DFT results

When Ca4GdO(BO3)3 (Cm) is calculated with r²SCAN0, the spin moment at the Gd site is 6.88 μ_B. We ran vdW-DF3-opt2 on GdPd (Cmcm) and found that its spin moment at the Gd site is 6.96 μ_B. When orthorhombic GdScO3 is calculated with PBE0, the spin moment at the Gd site is 6.86 μ_B. We ran DFT-LDA on GdAlO3 perovskite (Pnma) and found that its spin moment at the Gd site is 6.77 μ_B. Measurements on GdAlO3 (Pnma) find an ordered moment of 6.1 μB (for Gd, below 0.83 of the Néel temperature, neutron diffraction). We ran r²SCANh on CsGdHgSe3 (Cmcm) and found that its spin moment at the Gd site is 7.02 μ_B.